Simulation summary

When Mo₂IrPt [Pmmm, No. 47] is calculated with r2SCAN, the density of states at the Fermi level with spin-orbit coupling is 0.68 per eV per atom. When SrPtZnGa [R3m, No. 160] is calculated with r2SCAN, the density of states at the Fermi level with spin-orbit coupling is 0.40 per eV per atom. We ran r²SCAN+rVV10 on K₃Pu₂Cl₈ [Cmmm, No. 65] and found that its density of states at the Fermi level with spin-orbit coupling is 0.70 per eV per atom. When LaAu5 [P6/mmm] is calculated with r2SCAN, the density of states at the Fermi level with spin-orbit coupling is 0.40 per eV per atom. We ran r²SCAN+rVV10 on Cu2TaSe4 [P-42m] and found that its density of states at the Fermi level with spin-orbit coupling is 0.61 per eV per atom. We ran r2SCAN on HfNb2Fe9 [R-3m] and found that its density of states at the Fermi level with spin-orbit coupling is 0.66 per eV per atom and its cohesive energy with SOC is 5.05 eV per atom. When CaLaAuZn [F4̄3m, No. 216] is calculated with r2SCAN, the density of states at the Fermi level with spin-orbit coupling is 0.60 per eV per atom. We ran r2SCAN on CuIrO₄ [I4₁md, No. 109] and found that its density of states at the Fermi level with spin-orbit coupling is 0.32 per eV per atom and its cohesive energy with SOC is 4.37 eV per atom.